Calculated properties

## a-HfO₂/a-InGaZnO₄ stack, O atom (bonded to 3 Ga at 1.87 to 1.92 Å; 3.0 Å from the defect's centre; 4.6 Å into the amorphous InGaZnO4 from the interface) at an O vacancy (charge +2; 6.5 Å into the amorphous InGaZnO4 from the interface) in a stack
PBEsol ΔSCF on HSE06 geometries results
remark: atoms' shifts narrowly missed their lab check; one small model of the interface
O 1s binding energy shift with respect to the same atom without the defect: 0.19 eV
O 1s chemical shift due to initial-state effects, relative to the same atom in the defect-free system: 0.19 eV
final-state (screening) contribution to the O 1s binding energy shift relative to the same atom in the defect-free structure: 0.00 eV

## amorphous indium zinc oxide with an atomic In:Zn ratio of 2:1, In atom (bonded to 5 O; 2.73 Å from the defect) at interstitial H (charge -1; as a hydroxyl; nearest metals In at 2.6 Å, Zn at 2.7 Å, In at 2.7 Å, In at 2.7 Å and Zn at 2.8 Å)
HSE06 on r2SCAN geometries results
remark: such values missed their lab check, which had only other elements; a learned potential made the glass; it may ionize in a larger cell; metals trap two of the electrons, and in HSE06 such forms are almost never as stable as charge +1
C_Q(¹¹⁵In): -232 MHz